DFT results

Compound, Space group, System, Functional, Remark, Result
MoPt5Cu4, P4/mmm, "(101) surface, 10.9 Å film", DFT (r2SCAN), -, mean distance to the closest neighbouring atom 2.539 Å; extent of the slab's atomic coordinates along the surface normal 10.63 Å; minimum nearest-neighbour distance 2.397 Å
YIn6, -, "(100) film, about 10 Å thick, with Sn for the outermost In", DFT-PBEsol, -, mean distance to the closest neighbouring atom 2.893 Å; thickness excluding van der Waals radii 9.020 Å; nearest-neighbour distance from a substitution site to the rest of the slab 2.929 Å
tetragonal Fe4Pt5(110) surface, "I4/mmm, No. 139", 22.7 Å thick, DFT (r2SCAN), -, mean distance to the closest neighbouring atom 2.638 Å; extent of the slab's atomic coordinates along the surface normal 20.91 Å; minimum nearest-neighbour distance 2.597 Å
orthorhombic Fe7Co(110) surface, "Fmmm, No. 69", 9.9 Å thick, DFT-PBEsol, doubtful, mean distance to the closest neighbouring atom 2.393 Å; extent of the slab's atomic coordinates along the surface normal 8.053 Å; minimum nearest-neighbour distance 2.384 Å
cubic PtGe2(111) surface, "Fm-3m, No. 225", 10.4 Å thick, DFT (r2SCAN), -, mean distance to the closest neighbouring atom 2.563 Å; extent of the slab's atomic coordinates along the surface normal 8.511 Å; minimum nearest-neighbour distance 2.528 Å
tetragonal PbSnSe2(101) surface, "P4/nmm, No. 129", 8.0 Å thick, DFT-PBEsol, -, mean distance to the closest neighbouring atom 2.798 Å; extent of the slab's atomic coordinates along the surface normal 7.115 Å; minimum nearest-neighbour distance 2.761 Å
Mg3N2, P63/mmc, "(10-10) surface, 9.0 Å film", hybrid DFT (HSE06), -, mean distance to the closest neighbouring atom 2.040 Å; extent of the slab's atomic coordinates along the surface normal 7.750 Å; minimum nearest-neighbour distance 1.926 Å
tetragonal Rb2AgBiCl6(100) surface, "I4/m, No. 87", 7.3 Å thick, hybrid DFT (HSE06), -, mean distance to the closest neighbouring atom 2.670 Å; extent of the slab's atomic coordinates along the surface normal 6.979 Å; minimum nearest-neighbour distance 2.376 Å
CoPt3, R-3m, "(11-20) surface, 13.6 Å film", DFT-PBEsol, -, mean distance to the closest neighbouring atom 2.563 Å; extent of the slab's atomic coordinates along the surface normal 12.08 Å; minimum nearest-neighbour distance 2.392 Å
tetragonal LaYInGa(110) surface, "P4mm, No. 99", 5.2 Å thick, DFT (r2SCAN), -, mean distance to the closest neighbouring atom 3.148 Å; extent of the slab's atomic coordinates along the surface normal 3.354 Å; minimum nearest-neighbour distance 3.059 Å
tetragonal Au2Cu2Sn(100) surface, "P4/mbm, No. 127", 10.4 Å thick, DFT (r2SCAN), -, mean distance to the closest neighbouring atom 2.574 Å; extent of the slab's atomic coordinates along the surface normal 8.884 Å; minimum nearest-neighbour distance 2.386 Å
rhombohedral Ta6Zn7(10-11) surface, "R-3m, No. 166", 4.3 Å thick, DFT (r2SCAN), -, mean distance to the closest neighbouring atom 2.534 Å; extent of the slab's atomic coordinates along the surface normal 3.403 Å; minimum nearest-neighbour distance 2.466 Å
Pt2Ni, I4/mmm, "(100) surface, 8.1 Å film", DFT (r2SCAN), -, mean distance to the closest neighbouring atom 2.487 Å; extent of the slab's atomic coordinates along the surface normal 6.577 Å; minimum nearest-neighbour distance 2.334 Å
monoclinic Pt3Si(010) surface, -, 7.8 Å thick, DFT (r2SCAN), -, mean distance to the closest neighbouring atom 2.347 Å; extent of the slab's atomic coordinates along the surface normal 7.176 Å; minimum nearest-neighbour distance 2.290 Å
tetragonal WFe5Al4(101) surface, "P4/mmm, No. 123", 5.6 Å thick, DFT-PBEsol, -, mean distance to the closest neighbouring atom 2.423 Å; extent of the slab's atomic coordinates along the surface normal 5.105 Å; minimum nearest-neighbour distance 2.381 Å
Ti2Rh, Cmcm, "(001) surface, 4.3 Å film", DFT (r2SCAN), -, mean distance to the closest neighbouring atom 2.512 Å; extent of the slab's atomic coordinates along the surface normal 2.263 Å; minimum nearest-neighbour distance 2.489 Å
Cu2SiSeTe2, Cmc21, "(100) surface, 12.2 Å film", DFT (r2SCAN), -, mean distance to the closest neighbouring atom 2.417 Å; extent of the slab's atomic coordinates along the surface normal 10.40 Å; minimum nearest-neighbour distance 2.372 Å
Nb2Cu, -, "thin (101)-oriented layer, about 8 Å thick, with lithium in place of the outermost copper", DFT-PBEsol, -, mean distance to the closest neighbouring atom 2.594 Å; thickness excluding van der Waals radii 7.644 Å; nearest-neighbour distance from a substitution site to the rest of the slab 2.699 Å
hexagonal NbPtGe(11-20) surface, "P-6m2, No. 187", 6.5 Å thick, DFT (r2SCAN), -, mean distance to the closest neighbouring atom 2.586 Å; extent of the slab's atomic coordinates along the surface normal 4.707 Å; minimum nearest-neighbour distance 2.473 Å
triclinic KCl3(001) surface, "P-1, No. 2", 22.8 Å thick, DFT (r2SCAN), -, mean distance to the closest neighbouring atom 2.481 Å; extent of the slab's atomic coordinates along the surface normal 22.03 Å; minimum nearest-neighbour distance 2.130 Å
orthorhombic Ti5Cu(100) surface, "Cmmm, No. 65", 4.0 Å thick, DFT (r2SCAN), -, mean distance to the closest neighbouring atom 2.609 Å; extent of the slab's atomic coordinates along the surface normal 2.304 Å; minimum nearest-neighbour distance 2.592 Å
Ag2AlBO4, I-4, "(100) surface, 7.2 Å film", DFT (r2SCAN), -, mean distance to the closest neighbouring atom 1.691 Å; extent of the slab's atomic coordinates along the surface normal 7.110 Å; minimum nearest-neighbour distance 1.431 Å
Nb2Se3, P3m1, "sheet, 1 layer", r2SCAN+D3(BJ), -, mean distance to the closest neighbouring atom 2.594 Å; thickness excluding van der Waals radii 6.824 Å; lattice constant a 3.428 Å
V2S3, R-3c, "(10-11) surface, 4.6 Å film", DFT-PBEsol, -, mean distance to the closest neighbouring atom 2.227 Å; extent of the slab's atomic coordinates along the surface normal 3.280 Å; minimum nearest-neighbour distance 2.182 Å
monoclinic Pt2Ni8Ga(110) surface, "C2/m, No. 12", 6.9 Å thick, DFT (r2SCAN), -, mean distance to the closest neighbouring atom 2.427 Å; extent of the slab's atomic coordinates along the surface normal 6.215 Å; minimum nearest-neighbour distance 2.360 Å
Mn4FePtNi4, -, "thin (110)-oriented layer, about 9 Å thick, orientation given in the ordered crystal's axes, with chromium in place of the outermost manganese", DFT-PBEsol, -, mean distance to the closest neighbouring atom 2.437 Å; thickness excluding van der Waals radii 8.459 Å; nearest-neighbour distance from a substitution site to the rest of the slab 2.483 Å
monoclinic Fe2CoPdNi2(100) surface, "C2/m, No. 12", 11.3 Å thick, DFT-PBEsol, -, mean distance to the closest neighbouring atom 2.399 Å; extent of the slab's atomic coordinates along the surface normal 9.747 Å; minimum nearest-neighbour distance 2.328 Å
Au4Cu4Sn, I4/m, "(001) surface, 4.3 Å film", DFT-PBEsol, -, mean distance to the closest neighbouring atom 2.525 Å; extent of the slab's atomic coordinates along the surface normal 2.461 Å; minimum nearest-neighbour distance 2.406 Å
RbNa2TaSe4, I-42m, "(100) surface, 15.1 Å film", hybrid DFT (HSE06), -, mean distance to the closest neighbouring atom 2.653 Å; extent of the slab's atomic coordinates along the surface normal 14.34 Å; minimum nearest-neighbour distance 2.364 Å
hexagonal Y2RhGa3(10-10) surface, "P6_3/mmc, No. 194", 9.4 Å thick, DFT (r2SCAN), -, mean distance to the closest neighbouring atom 2.762 Å; extent of the slab's atomic coordinates along the surface normal 8.123 Å; minimum nearest-neighbour distance 2.606 Å
cubic ScAu2Zn(110) surface, "Fm-3m, No. 225", 6.9 Å thick, DFT (r2SCAN), -, mean distance to the closest neighbouring atom 2.773 Å; extent of the slab's atomic coordinates along the surface normal 4.654 Å; minimum nearest-neighbour distance 2.760 Å
cubic Cs2CrF6(110) surface, "Fm-3m, No. 225", 12.6 Å thick, DFT (r2SCAN), "doubtful: the cells may differ in a second way, such as a distortion that only some of them made, so their differences needn't come from the stated change", mean distance to the closest neighbouring atom 2.105 Å; minimum nearest-neighbour distance 1.813 Å